Calculated properties

* Cu₂FeSr₃O₉ (P3̄), neutral vacant Sr site (site 1 of 2), supercell of 45 atoms: DFT-r2SCAN DOS within ~0.4 eV of EF 0.498 states/eV per atom, spin polarisation near the Fermi level -47.71 %, net spin magnetisation per cell 14.21 μ_B, maximum atom-resolved spin moment 2.510 μ_B
* Nb₃S₄ (P6₃/m): r²SCAN+D3(BJ)-ATM DOS within ~0.4 eV of EF 0.404 states/eV per atom
* HfMg₁₄Ca (P6̄m2), neutral vacant Mg site (next to 2 Hf and 10 Mg), supercell of 32 atoms: BEEF-vdW DOS within ~0.4 eV of EF 0.586 states/eV per atom
* Al₆Cu₃Ni₂Pt (Fmm2), Au at the Cu position (next to 8 Al, 4 Cu and 2 Ni), site fraction 1/6: DFT-HSE06 DOS within ~0.4 eV of EF 0.184 states/eV per atom